Crystal; System; Method; Remark; Result
rock salt ZnO with Sr on 16.7% of the cation sites; stress-free, one quasi-random Zn40Sr8O48 cell; r²SCAN; not checked against measurements; lattice parameter a 4.492 Å
La,Ce-codoped polar orthorhombic (Pca2_1) ZrO2 with La on 6.25% and Ce on 3.12% of the cation sites and compensating vacancies on 1.56% of the O sites; 0 GPa, Zr29La2CeO63 quasirandom supercell, single configuration; LDA; not checked against measurements; "lattice parameter a 5.239 Å; b-axis lattice constant 5.054 Å; c lattice parameter 5.099 Å"
polar orthorhombic (Pca21) ZrO2 with La on 6.25% of the cation sites and compensating vacancies on 1.56% of the O sites; (001) film at +1% biaxial strain, one quasi-random Zr30La2O63 cell; r2SCAN+rVV10; not checked against measurements; "lattice parameter a 5.353 Å; b-axis lattice constant 5.137 Å; c lattice parameter 5.098 Å"
rutile TiO2; (110) film at -0.5% biaxial strain, space group Cmmm, the ideal rutile cell's axes a ≤ b; LDA; not checked against measurements; "lattice parameter a 4.544 Å; b-axis length 4.544 Å; unit cell parameter c 2.904 Å; V/f.u. 29.99 Å3; maximum absolute deviation of the lattice angles α, β, γ from 90° 0.4 °"